Simulation summary

compound & space group & theory & G$_{Hill}$ [GPa] & Young's modulus (Voigt–Reuss–Hill average) [GPa] & ω$_{max}$(Γ) of the simulation cell [cm-1] & alloy formation energy referenced to the P63/mmc phases of copper and gold [meV per atom] & Poisson's ratio (Voigt–Reuss–Hill average) & polycrystalline P-wave velocity [km s⁻¹] \\
\hline
Cu3Au5 & Amm2 & PET-MAD-S 1.6 (machine-learned potential) & 23.86 & 67.51 & 176.4 & -9.153 & 0.414 & 3.231 \\